## alpha-Al2O3 (R-3c), interstitial Rh, charge +2, spin 1/2, about Ci symmetry, nucleus: Al with 6 O at 1.80 to 2.09 Å and 1 Rh at 2.27 Å, 2.27 Å from the atom with the most spin, mean of 2 alike
HSE results
remark: the isotropic part lacks core polarization
aluminum-27 A-tensor principal value closest to zero: -9.49 MHz
intermediate-magnitude principal value of the ²⁷Al hyperfine tensor: -11.8 MHz
principal ²⁷Al hyperfine coupling of largest magnitude: -12.0 MHz

## AlN, Ga_Al-V_N associate, charge -2, spin 1/2, about Cs symmetry, nucleus: Al with 4 N at 1.86 to 1.90 Å, 5.25 Å from the atom with the most spin, mean of 2 alike
HSE results
remark: the isotropic part lacks core polarization
aluminum-27 A-tensor principal value closest to zero: 24.7 MHz
intermediate-magnitude principal value of the ²⁷Al hyperfine tensor: 24.9 MHz
principal ²⁷Al hyperfine coupling of largest magnitude: 29.6 MHz